First-principles data

| Crystal | Space group | Case | Theory | Remark | Result |
|---|---|---|---|---|---|
| Ag$_2$GeO$_3$ | P2$_1$2$_1$2$_1$, No. 19 | - | SevenNet-0 (machine-learned potential) | - | heat of formation -0.89 eV atom⁻¹ |
| Cs$_5$AuO$_2$Se | P4/mmm, No. 123 | - | SevenNet-l3i5 (machine-learned potential) | - | isotropic shear modulus μ (Hill approximation) 5.88 GPa; E$_{VRH}$ 16.03 GPa; elastic stiffness constant C$_{11}$ 31.61 GPa; elastic stiffness constant C$_{12}$ 8.55 GPa; elastic stiffness constant C$_{13}$ 13.70 GPa; elastic stiffness constant C$_{33}$ 46.26 GPa |
| Ag2Pb2S3 | C2/m | on the lattice of Na2Pb2S3 | GW (G₀W₀@r2SCAN) | - | calculated minimum direct band gap 1.546 eV |
| D022 VPt3 | I4/mmm | +3% biaxial strain in the (100) plane, other dimensions held | MACE-MPA-0 (machine-learned potential) | without LO-TO splitting | top zone-centre optical mode 142 1/cm |